Q: What does r2SCAN give for LaS on AlGaN2(0001)?
A: The interfacial energy σ is 1.25 J/m2.